{"compound": "BaCaIr2O8", "space_group": "C2", "method": "MACE-MPA-0 (machine-learned potential)", "formation energy [eV/atom]": -1.58}